First-principles data

At the optB88-vdW//r2SCAN+rVV10 level, the reaction HfCl4 → HfCl3* + Cl* (opening one of the surface's Si-O bonds) on α-cristobalite SiO2(101) with 4.9 Cl per nm² (1.63 nm² cell) (remark: not checked against measurements) shows a ΔE_rxn (separated reactants → adsorbed products) of 1.45 eV. According to optB88-vdW//r2SCAN+rVV10, the reaction HfCp(NMe2)3 → C11H22HfN3* + H* (by C-H scission; HfCp(NMe2)3 = (cyclopentadienyl)tris(dimethylamido)hafnium) at a full inhibitor layer of benzenethiol (bound by PhSH → C6H5* + S* + ½ H2; 1.9 per nm²) on bare Ru(0001) (1.57 nm² cell) (remark: not checked against measurements; a product has no bond to the surface, and might desorb; the inhibitors move aside, over an unknown barrier) has a ΔE_rxn (separated reactants → adsorbed products) of -0.14 eV. At the r2SCAN+rVV10//rev-vdW-DF2 level, the elementary step AlH3* + CuCl* → AlH3Cl* + Cu* on Al-terminated θ-CuAl2(001) (remark: this method puts whole depositions too far uphill; the surface itself rearranges) shows a reaction energy with each species adsorbed separately of -0.35 eV. At the RPBE//r2SCAN+rVV10 level, the etch step *IrBr2 + *Br → IrBr3(g) (the Ir is an adatom, and takes Br from the terrace) on Br-covered Ir(111) (3.9 Br atoms per nm² on the terrace) (periodic surface cell, 1.02 nm² in area) (remark: not checked against measurements; its electronic state is in doubt; the open-shell product is less sure) shows a reaction energy including product desorption of 2.65 eV and an E_des(product) of 2.62 eV. According to rev-vdW-DF2, MoOCl2(a) → MoOCl(a) + Cl(a) on the Mo(321) facet (remark: this method puts whole depositions too far uphill) has a reaction energy with each species adsorbed separately of -0.66 eV. According to RPBE//r2SCAN+rVV10, the reaction MoOF4 → MoF4* + O* on bare cobalt(0001) (0.84 nm² of surface per supercell) (remark: not checked against measurements; a structure isn't fully relaxed) has a ΔE_rxn (separated reactants → adsorbed products) of 0.41 eV. At the rev-vdW-DF2//r2SCAN+rVV10 level, the reaction MoO2(acac)2 → C10H13MoO6* + H* (by C-H scission; MoO2(acac)2 = bis(acetylacetonato)dioxomolybdenum) on bare tungsten(110) (1.48 nm² of surface per supercell) (remark: not checked against measurements; other bonds change too) shows a ΔE_rxn (separated reactants → adsorbed products) of -6.38 eV. According to HSE06-D3(BJ)//r2SCAN+rVV10, the reaction Si-H* + MoOCl4 → Si-Cl* + MoHOCl3 on Si(100)-(2×1):H with one H per dimer atom (1.18 nm² of surface per supercell) (remark: not checked against measurements) has a ΔE_rxn (separated reactants → adsorbed products) of -0.88 eV, an E(separated products) − E(separated reactants) of -0.41 eV and an energy of desorption of the volatile product of 0.46 eV.